First-principles data

compound	symmetry	system	method	remark	result
4H-SiC	-	defect pair of a C-on-Si antisite defect and interstitial H, on the hexagonal site of Si, net spin 0 μB at charge +1 and 1 μB at charge 0, in a metastable form at charge +1	HISS	such values missed their lab check	free-to-bound emission linewidth at 0 K (electron capture in charge state +1) 0.43 eV; FWHM at 0 K of the luminescence from hole capture by a centre of charge 0 0.44 eV
reactant complex of the gas-phase oxidative addition Ru(cymene) + NH3 → RuH(cymene)(NH2)	-	triplet; cymene: p-cymene	PBE0-D3(BJ)//ωB97X-D3(BJ) (ωB97X-V for some structures)	not checked against measurements	relative enthalpy ΔH at 298 K (isolated reactants taken as zero) -96.2 kJ/mol
amorphous-phase HfSiO4	-	reaction Hf-O + H2O → Hf-OH + H-O of one molecule with one Hf-O bond, at one 1.87 Å bond picked for a low product, with the attacked Hf bonded to 6 O, and the leaving O to 2 Hf at an angle of 149° to the bond	PBE0-D3(BJ) on r²SCAN+rVV10 geometries	a learned potential made the glass; the molecule splits at another bond first; the attacked bond doesn't fully break	calculated HOMO–LUMO gap of the product cell at Γ 6.67 eV
clean molybdenum (110) surface	-	ordered monolayer of the alkyne C10H18 (R-C≡CH → RCC* + ½ H2, R = octyl), 4.09 molecules per nm², 2 per cell	rev-vdW-DF2	this kind of calculation missed its lab check; such changes were mostly too negative	ΔΦ -0.86 eV
clean TiN(100)	-	SiH2I2 adsorbed, 1.16 nm² cell	r²SCAN+rVV10	-	d(Si_ads–Ti_surf), shortest 2.66 Å; d(I_ads–Ti_surf), shortest 2.85 Å; maximum relative elongation of the molecule's Si–I bonds on adsorption 20 %; q_Bader of the adsorbed molecule -1.15 e
Ta	Im-3m	free-standing 0.5 nm thick (100) film, 3 atomic layers, 300 K, current along [001]	PBEsol on rescaled r²SCAN geometries	not checked against measurements	ballistic conductance per unit width for a Fermi level shift of -0.2 eV 8.58 G₀/nm; ballistic conductance per unit width for a Fermi level shift of -0.1 eV 8.11 G₀/nm; ballistic conductance per unit width for a Fermi level shift of +0.1 eV 5.72 G₀/nm; ballistic conductance per unit width for a Fermi level shift of +0.2 eV 4.18 G₀/nm
the gas-phase insertion SiH3N(CH3)2 + SiCl2 → CH3N(CH3)SiH2SiHCl2	-	-	ωB97X-D3(BJ)	-	interatomic distance of the former Si–H bond in the product 3.33 Å; Mayer bond order of the broken Si-H bond in the product 0.00; Si-Si distance (new bond in the product) 2.33 Å; Si-Si Mayer bond order (new bond in the product) 0.90; newly formed Si–H bond distance in the product 1.48 Å; Mayer bond order of the new Si-H bond in the product 0.94
(10-10) LaCl3	-	reaction La(py)* + pyridine(g) → La(py)2* (py = pyridine) at a top La atom (originally bonded to 8 Cl), 1.96 nm² cell	rev-vdW-DF2//r²SCAN+rVV10	not checked against measurements; a state may be metastable	energy of reaction for ligand uptake -0.43 eV